First-principles data

When a (100)-oriented surface of CaPtZnAl2 (I4mm) (10.3 Å slab) is calculated with PBEsol, the density of states within about 0.2 eV of the Fermi level is 0.570 states/eV per atom.
We ran LDA on MoRh2Zn (P4/mmm) and found that its density of states within about 0.2 eV of the Fermi level is 0.623 states/eV per atom, its mean Fermi velocity is 5.293 10⁵ m/s, its shear modulus (Hill average) is 125.2 GPa, its Young's modulus (Hill average) is 323.5 GPa, its elastic constant C11 is 464.3 GPa and its elastic constant C12 is 134.1 GPa.
We ran PBEsol on the (110) surface of Ti4PtZn (P4/mmm) (8.8 Å film) and found that its density of states within about 0.2 eV of the Fermi level is 1.240 states/eV per atom.
We ran PBEsol+SOC on a (0001) film of Au3Sb2 (about 8 Å thick) and found that its density of states within about 0.2 eV of the Fermi level is 0.457 states/eV per atom.
When a (100)-oriented surface of TiWO3 (C2/m) (10.4 Å slab) is calculated with r²SCAN, the density of states within about 0.2 eV of the Fermi level is 0.489 states/eV per atom.
We ran HSE06 on a (100)-oriented surface of CoAl3 (P42/mnm) (12.4 Å slab) and found that its density of states within about 0.2 eV of the Fermi level is 0.336 states/eV per atom.
We ran PBEsol on the (001) surface of Sc3Rh (Pnma) (9.0 Å film) and found that its density of states within about 0.2 eV of the Fermi level is 1.129 states/eV per atom.
We ran PBEsol on the (100) surface of Fe2Ni5 (C2/m) (15.0 Å film) and found that its density of states within about 0.2 eV of the Fermi level is 1.115 states/eV per atom, its spin polarisation near the Fermi level is -67.56 % and its largest spin moment on one atom is 2.722 μB.
We ran PBEsol on a (100)-oriented surface of Ba3Al2Sn2 (Immm) (9.1 Å slab) and found that its density of states within about 0.2 eV of the Fermi level is 0.875 states/eV per atom.
We ran HSE06 on a (10-10) film of TiNbNi2Zn2 (about 15 Å thick, with Pd for the outermost Ni) and found that its density of states within about 0.2 eV of the Fermi level is 0.473 states/eV per atom.
We ran HSE06 on a (10-10)-oriented surface of ThIrAl (P-62m) (12.3 Å slab) and found that its density of states within about 0.2 eV of the Fermi level is 0.547 states/eV per atom.
When ScZrPtPd (F-43m) is calculated with MS1, the density of states within about 0.2 eV of the Fermi level is 0.772 states/eV per atom and the mean Fermi velocity is 4.702 10⁵ m/s.
When a (10-11)-oriented surface of Ru4Ir (R-3m) (4.6 Å slab) is calculated with BEEF-vdW, the density of states within about 0.2 eV of the Fermi level is 1.319 states/eV per atom.
When Nb4RhPt3 (P4/mmm) is calculated with r2SCAN-L, the density of states within about 0.2 eV of the Fermi level is 0.726 states/eV per atom.
When a (10-10)-oriented surface of Hf2Ni4ZnAl (P-3m1) (3.5 Å slab) is calculated with r2SCAN+rVV10 (remark: doubtful), the density of states within about 0.2 eV of the Fermi level is 0.837 states/eV per atom.
When the (010) surface of Ca2Pd2Bi (C2/c) (5.6 Å film) is calculated with r²SCAN (remark: doubtful), the density of states within about 0.2 eV of the Fermi level is 0.362 states/eV per atom.
We ran HSE06+D3(BJ) on Hf2TaSe6 (C2/m) and found that its density of states within about 0.2 eV of the Fermi level is 0.253 states/eV per atom.
We ran r²SCAN on a (001)-oriented surface of ScTi2Sb (Cmcm) (8.0 Å slab) and found that its density of states within about 0.2 eV of the Fermi level is 1.248 states/eV per atom.
We ran r²SCAN on a (100)-oriented surface of TiTa2W8 (C2/m) (15.6 Å slab) and found that its density of states within about 0.2 eV of the Fermi level is 0.663 states/eV per atom.
We ran HSE06 on a film, in (10-10) orientation, of AuCu5 (~12 Å thick ({11-20} of the parent hexagonal lattice)) and found that its density of states within about 0.2 eV of the Fermi level is 0.207 states/eV per atom.
We ran r²SCAN on B2 ScPt (Pm-3m) and found that its density of states within about 0.2 eV of the Fermi level is 0.521 states/eV per atom and its mean Fermi velocity is 8.398 10⁵ m/s.
We ran PBEsol on a (110)-oriented surface of La2AsSb (P4/mmm) (12.6 Å slab) and found that its density of states within about 0.2 eV of the Fermi level is 0.076 states/eV per atom.
When a (10-11)-oriented surface of In3Se2 (R-3m) (7.0 Å slab) is calculated with HSE06, the density of states within about 0.2 eV of the Fermi level is 0.408 states/eV per atom.
When a (110)-oriented surface of Hf2NbGe (P4/mmm) (9.8 Å slab) is calculated with PBEsol, the density of states within about 0.2 eV of the Fermi level is 0.845 states/eV per atom.